Computed values

Calculations on an isolated sheet of molybdenum disulfide with SCAN yield an EA of 4.40 eV.